Formula; Symmetry; System; Functional; Remark; Result
Pt3Ni; R-3m, No. 166; -; GGA-PBEsol; -; "mean density of states in a window of roughly ±0.2 eV centred on EF 1.636 states/eV per atom; mean carrier speed at the Fermi energy 3.343 10⁵ m/s; near-EF spin polarization -26.50 %; maximum local spin moment 0.758 μ_B"
Ir3Zn7; C2/m; -; MACE-MPA-0 (machine-learned potential); -; "modulus of rigidity (Hill average) 52.76 GPa; Young's modulus E in the Hill approximation 140.9 GPa; Poisson's ratio (Hill) 0.336; aggregate compressional wave velocity VP 4.185 km s⁻¹; S-wave velocity of the polycrystalline material 2.082 km s⁻¹; Debye temperature derived from elastic moduli 287.8 K"
Sr3ZnTa2O9; P-3m1, No. 164; -; r²SCAN; -; mean atomic volume 13.0 Å³/atom
In2Ga5Sb7; P1, No. 1; neutral vacant Ga site (site 5 of 5), 28 atoms per supercell, pure elements as reference; HSE; doubtful: it includes the strain energy of another functional's geometry; defect formation enthalpy ΔHf 2.96 eV